Calculated properties

Sr$_6$YGa(BO$_3$)$_6$ (R-3), neutral vacancy on the O sublattice, O-rich by r2SCANh → formation energy E$_f$ 6.10 eV
Ba$_8$Co$_7$O$_{21}$ (Cc) by r2SCAN+U → elastic shear modulus 43 GPa, modulus of elasticity in tension 111 GPa
RhAs$_3$(100) slab (Im-3), slab: large by the study of adsorption in HSE06+D4 (starting from r2SCAN's structures) → E$_{ads}$(C) from HSE06+D4 3.34 eV
Lu$_3$SbO$_7$(011) slab (Cmcm) by r2SCAN → ionisation energy 6.20 eV
Zr$_2$TaB$_6$ (P6/mmm) by r2SCAN → V/N 9.8 Å3/atom
MnP-type PdGe (Pnma), (111) surface by r2SCAN → workfunction 4.66 eV
Cu2ZnSiSeS3 (Pc) by r2SCAN → V/N 18.7 Å3/atom
ordered ZnTe$_{0.25}$S$_{0.75}$(010) slab (Pmm2) by HSE06, as a correction to r2SCAN+rVV10 → ionisation potential at the HSE06 level 5.55 eV, hybrid-functional (HSE06) electron affinity at the most stable facet 3.50 eV
Fe3Ir13 (Amm2), (111) surface by r2SCAN (remark: on the FeIr3 side of (111), O next to Fe, H to Ir) → DFT-r2SCAN reaction barrier for H$_2$O dissociation from the adsorbed molecular precursor 0.73 eV, H$_2$O dissociation barrier starting from the gas-phase molecule at the r2SCAN level 0.11 eV, H$_2$O dissociation TS energy (r2SCAN) 0.112 eV
MnFe$_4$Si$_3$(010) slab (Amm2) by r2SCAN → workfunction 4.82 eV
Pb7ZnTi8O24 (Pm-3m) by HSE06 → computed E$_g$^SOC 2.34 eV, density 7.95 g/cc, decomposition energy ΔE$_d$ (compound minus competing phases) 113 meV atom⁻¹
Nd$_4$C$_2$O(0001) slab (R-3m) by r2SCAN+D4 → workfunction 3.65 eV
TmRhZn (Pnma) by r2SCAN → density 10.40 g/cc, decomposition energy ΔE$_d$ (compound minus competing phases) -14 meV atom⁻¹, DOS at the Fermi level 0.43 per eV per atom
HfTe$_3$ (P2$_1$/m), scheme: MBD-FI, parts: layers by the tool for HSE06 with many-body dispersion → HSE06 interlayer binding energy without van der Waals correction 2.7 meV/Å^2
ZrIr(131) slab (Cmcm) by r2SCAN → workfunction 4.08 eV
spinel ZnGa$_2$O$_4$ (Fd-3m) by QSGW with the vertex → quasiparticle band gap from QSGW including vertex corrections 5.96 eV, minimum vertical gap E$_g$,dir at the vertex-corrected QSGW level 6.17 eV